Computed values

crystal & symmetry & system & method & surface energy γ [J/m2] \\
\hline
Fe₂Ni₈Ge (iron nickel germanide) & C2/m, no. 12 & (51-1) face & r²SCAN & 1.96 \\